According to DFT-r2SCAN, Ba2IrZnN [P4/mmm, No. 123] (+2% uniaxial strain along [110], other dimensions held) has a nearest-neighbor distance averaged over all atoms of 2.624 angstrom, a minimum distance from Ba to its nearest neighbors of 2.932 angstrom and a largest Ba–ligand distance in the first coordination shell of 2.932 angstrom. According to DFT-HSE06, Ba2SnPbO6 [C2/m] (+2% uniaxial strain along [100], other dimensions held) has a nearest-neighbor distance averaged over all atoms of 2.218 angstrom, a minimum distance from Ba to its nearest neighbors of 2.748 angstrom and a largest Ba–ligand distance in the first coordination shell of 3.248 angstrom. According to DFT-r2SCAN, ordered AlP0.8As0.2 [R3m, No. 160] (on the lattice of Ga5P4As) has a nearest-neighbor distance averaged over all atoms of 2.368 angstrom and a mean distance between the aluminum site and the 4 closest atoms of 2.379 angstrom. At the DFT-r2SCAN level, Ga2Al2PSb3 [Pmm2, No. 25] (on the lattice of Ga2Al2PAs3) shows a nearest-neighbor distance averaged over all atoms of 2.371 angstrom and a mean distance between the antimony site and the 4 closest atoms of 2.493 angstrom. At the r2SCAN+D3(BJ) level, 1T-TaSe2 [P-3m1] (+2% uniaxial strain along [1-100], other dimensions held) shows a nearest-neighbor distance averaged over all atoms of 2.594 angstrom, a minimum distance from Ta to its nearest neighbors of 2.594 angstrom and a largest Ta–ligand distance in the first coordination shell of 2.603 angstrom. According to DFT-r2SCAN, HfRu2As2 [I4/mmm] (on the lattice of HfRu2P2) has a nearest-neighbor distance averaged over all atoms of 2.414 angstrom and a mean distance between the arsenic site and the 5 closest atoms of 2.295 angstrom. According to DFT-r2SCAN, Sn4PbGeSi2 [Cm, No. 8] (+3% biaxial strain in the (001) plane, other dimensions held) has a nearest-neighbor distance averaged over all atoms of 2.650 angstrom, a minimum distance from Si to its nearest neighbors of 2.473 angstrom and a largest Si–ligand distance in the first coordination shell of 2.758 angstrom. At the DFT-r2SCAN level, orthorhombic zinc germanium dinitride (+2% uniaxial strain along [100], other dimensions held) shows a nearest-neighbor distance averaged over all atoms of 1.909 angstrom, a minimum distance from Zn to its nearest neighbors of 2.038 angstrom and a largest Zn–ligand distance in the first coordination shell of 2.064 angstrom. According to DFT-HSE06, CdHgZn2Se4 [P-42m, No. 111] (on the lattice of CdHgZn2S4) has a nearest-neighbor distance averaged over all atoms of 2.412 angstrom and a mean distance between the selenium site and the 4 closest atoms of 2.454 angstrom. According to DFT-r2SCAN, Sn5S3Te2 [C2/m] (on the lattice of Pb5S3Te2) has a nearest-neighbor distance averaged over all atoms of 2.845 angstrom and a mean distance between the tin site and the 6 closest atoms of 3.109 angstrom. According to DFT-PBEsol, NaAlO2 [P63/mmc] (on the lattice of AgAlO2) has a nearest-neighbor distance averaged over all atoms of 1.964 angstrom and a mean distance between the sodium site and the 2 closest atoms of 2.070 angstrom. According to DFT-r2SCAN, TiTa2V3N6 [P3m1, No. 156] (on the lattice of TiTa2Nb3N6) has a nearest-neighbor distance averaged over all atoms of 2.199 angstrom and a mean distance between the vanadium site and the 6 closest atoms of 2.179 angstrom.